DFT results

the gas-phase dissociative electron attachment e⁻ + EtCpH → C6H7⁻ (SMILES [CH2]C1=CC=CC1) + CH3, parent molecule: 1-ethylcyclopentadiene by r²SCAN-D4//ωB97X-D3(BJ) (remark: not checked against measurements) => thermochemical threshold energy at 0 K 2.06 eV
reaction AlF3(g) + e⁻ → AlF2(g) + F⁻(g) by ωB97M-V//ωB97X-D3(BJ) (remark: not checked against measurements) => thermochemical threshold energy at 0 K 3.31 eV
reaction RhCl(CO)(g) + e⁻ → Rh(CO)(g) + Cl⁻(g) by ωB97M-V//ωB97X-D3(BJ) (remark: not checked against measurements; a ground state's spin is unsure) => thermochemical threshold energy at 0 K -0.30 eV
gas-phase dissociative attachment (e + GeH(NH2)3 → NH2⁻ + GeH(NH2)2) by PBE0-D3(BJ)//ωB97X-D3(BJ) (remark: not checked against measurements) => thermochemical threshold energy at 0 K 3.02 eV
gas-phase dissociative attachment (e + AlH2(NCO) → NCO⁻ + AlH2) by ωB97M-V//ωB97X-D3(BJ) (remark: not checked against measurements) => thermochemical threshold energy at 0 K 1.90 eV
reaction MoBr4(g) + e⁻ → MoBr3(g) + Br⁻(g) by B2GP-PLYP-D3(BJ)//ωB97X-D3(BJ) (remark: not checked against measurements) => thermochemical threshold energy at 0 K -0.17 eV
DEA reaction of an isolated B(SH) molecule yielding B⁻ and neutral SH by PBE0-D3(BJ)//ωB97X-D3(BJ) (remark: not checked against measurements) => thermochemical threshold energy at 0 K 3.65 eV
gas-phase dissociative electron attachment e⁻ + Se(SiMe3)Cl → SeCl⁻ + SiMe3 by CCSD(T)//ωB97X-D3(BJ) (remark: not checked against measurements) => thermochemical threshold energy at 0 K 0.95 eV
the gas-phase dissociative ionization e⁻ + SnMe3(NMe2) → SnMe3 + NMe2⁺ + 2 e⁻ by B2GP-PLYP-D3(BJ)//ωB97X-D3(BJ) (remark: not checked against measurements; a ground state's spin is unsure; the ion is taken intact, though it has a lower isomer) => thermochemical threshold energy at 0 K 11.56 eV
reaction TiH3(SH)(g) + e⁻ → TiH2(SH)⁺(g, rearranged) + H⁻(g) + e⁻ by PBE0-D3(BJ)//ωB97X-D3(BJ) (remark: not checked against measurements) => thermochemical threshold energy at 0 K 8.67 eV
gas-phase negative ion formation via e⁻ + BaH2 → BaH⁻ + H by CCSD(T)//ωB97X-D3(BJ) (remark: not checked against measurements) => thermochemical threshold energy at 0 K 1.55 eV
reaction AlOF2(g) + e⁻ → AlOF(g) + F⁻(g) by r²SCAN-D4//ωB97X-D3(BJ) (remark: not checked against measurements) => thermochemical threshold energy at 0 K 1.73 eV
reaction WHF3(g) + e⁻ → WF3(g) + H⁻(g) by ωB97M-V//ωB97X-D3(BJ) (remark: not checked against measurements; a ground state's spin is unsure) => thermochemical threshold energy at 0 K 2.14 eV
gas-phase dissociative ionization e⁻ + MeOCH2CH2OMe → CH3OCH2CH2 + OCH3⁺ (rearranged) + 2 e⁻, parent molecule: 1,2-dimethoxyethane by B2GP-PLYP-D3(BJ)//ωB97X-D3(BJ) (remark: this method's mean absolute error is over its lab check's limit) => thermochemical threshold energy at 0 K 10.67 eV
ion-pair production in the gas phase (e + MoF2Cl → MoFCl⁺ + F⁻ + e) by CCSD(T)//ωB97X-D3(BJ) (remark: not checked against measurements) => thermochemical threshold energy at 0 K 10.68 eV
electron-induced loss of a singly charged oxygen cation from gas-phase ReO(OH) leaving neutral Re(OH) and 2 free electrons by ωB97M-V//ωB97X-D3(BJ) (remark: not checked against measurements) => thermochemical threshold energy at 0 K 20.33 eV
electron ionization of gaseous MgF(OH) with neutral loss of MgF to leave OH⁺ and 2 free electrons by B2GP-PLYP-D3(BJ)//ωB97X-D3(BJ) (remark: not checked against measurements) => thermochemical threshold energy at 0 K 17.52 eV
gas-phase electron-impact dissociative ionization e + AlCl(AsH3) → Al(AsH3)⁺ + Cl + 2e by B2GP-PLYP-D3(BJ)//ωB97X-D3(BJ) (remark: not checked against measurements) => thermochemical threshold energy at 0 K 10.36 eV
gas-phase dissociative electron attachment e⁻ + MoO(Me-amd) → MoO + Me-amd⁻, Me-amd: N,N'-dimethylacetamidinato by r²SCAN-D4//ωB97X-D3(BJ) (remark: not checked against measurements) => thermochemical threshold energy at 0 K 2.82 eV
the gas-phase dissociative ionization e⁻ + BMe2(OiPr) → BMe(OiPr) + CH3⁺ + 2 e⁻ by CCSD(T)//ωB97X-D3(BJ) (remark: not checked against measurements) => thermochemical threshold energy at 0 K 14.14 eV
electron-impact fragmentation of Si(NH2)4 gas into the positive ion Si(NH2)3⁺ and the negative ion NH2⁻ by ωB97M-V//ωB97X-D3(BJ) (remark: not checked against measurements) => thermochemical threshold energy at 0 K 9.48 eV
the gas-phase ion-pair formation e⁻ + WO(OMe)2 → WO(OMe)⁻ + OCH3⁺ (rearranged) + e⁻ by B2GP-PLYP-D3(BJ)//ωB97X-D3(BJ) (remark: not checked against measurements; a ground state's spin is unsure) => thermochemical threshold energy at 0 K 10.88 eV
electron ionization of gaseous Rh(CO)2(NO) with neutral loss of Rh(CO)2 to leave NO⁺ and 2 free electrons by CCSD(T)//ωB97X-D3(BJ) (remark: not checked against measurements; some of this molecule's thresholds have a large triples correction) => thermochemical threshold energy at 0 K 11.30 eV
NbF5⁻ formation from gaseous NbF5(CO) by electron-induced dipolar dissociation with loss of CO⁺ by ωB97M-V//ωB97X-D3(BJ) (remark: not checked against measurements) => thermochemical threshold energy at 0 K 12.57 eV